[MACE-MPA-0 (machine-learned potential)] orthorhombic PtSi (space group Pnma), Ag substituting for Pt, 1 in 16: ΔE_sub = 2.4 eV
[HSE06] Zr2Ni3CuGa2 (space group P3m1), Pb substituting for Ga (next to 3 Cu and 3 Ni), 1 in 8 (remark: doubtful: it includes the strain energy of another functional's geometry): ΔE_sub = 1.3 eV
[PET-MAD-S 1.6 (machine-learned potential)] Mg9LaY2 (space group R-3m), K substituting for La, 1 in 4: ΔE_sub = 1.3 eV
[PBEsol] GeSb2Ti5 (space group C2/c), silicon incorporated on the germanium sublattice, 1 in 4: ΔE_sub = -0.3 eV
[LDA] AlIn2N2P (space group Pm), arsenic incorporated on the phosphorus sublattice (next to 4 In), 1 in 4 (remark: doubtful: it includes the strain energy of another functional's geometry): ΔE_sub = 0.5 eV
[HSE06] V7Pt (space group I4/mmm), Nb substituting for V (next to 4 Pt and 10 V), 1 in 28: ΔE_sub = 0.2 eV
[PBEsol] Al2CuRh (space group Fm-3m), silicon incorporated on the aluminum sublattice, 1 in 16: ΔE_sub = 0.6 eV
[PET-OMat-S (machine-learned potential)] In4SSe3 (space group P6_3mc), chlorine incorporated on the sulfur sublattice, 1 in 6 (remark: doubtful: it includes the strain energy of another functional's geometry): ΔE_sub = 0.0 eV
[MS0] AuPt4Sn (space group P2_1/m), silver incorporated on the platinum sublattice (next to 1 Au, 10 Pt and 1 Sn), 1 in 16 (remark: doubtful: it includes the strain energy of another functional's geometry): ΔE_sub = 0.0 eV
[r²SCAN+rVV10] ferroelectric orthorhombic zirconium oxide, copper incorporated on the zirconium sublattice, 1 in 8 (remark: doubtful: it includes the strain energy of another functional's geometry): ΔE_sub = 11.9 eV
[r2SCAN] CdCu2S3SiTe (space group Cm), arsenic incorporated on the sulfur sublattice (site 1 of 2), 1 in 12: ΔE_sub = 1.6 eV
[rev-vdW-DF2] SrMg6Al2 (space group P4/mmm), K substituting for Sr, 1 in 4 (remark: doubtful: it includes the strain energy of another functional's geometry): ΔE_sub = 1.4 eV